DFT results

Within r2SCAN with HSE06 band edges, Ta on Zr's site in monoclinic ZrO2 (space group P21/c) is found to have an unpaired electron count at charge -1 of 2.
Within r2SCAN with HSE06 band edges, N_{i} in CuAu-ordered Ga0.5Al0.5N (remark: further charges may be stable) is found to have an unpaired electron count at charge +3 of 0.00.